First-principles data

PBEsol gives Co4GaSe8 [F-43m] a Poisson's ratio (Voigt–Reuss–Hill average) of 0.402, a polycrystalline longitudinal sound velocity of 3.763 km/s, a S-wave velocity of the polycrystalline material of 1.521 km/s and an elastic Debye temperature θD of 191.9 K.
HSE06 gives BaMnAl3 [Pm-3m] a Poisson's ratio (Voigt–Reuss–Hill average) of 0.204, a polycrystalline longitudinal sound velocity of 5.903 km/s, a S-wave velocity of the polycrystalline material of 3.598 km/s and an elastic Debye temperature θD of 429.0 K.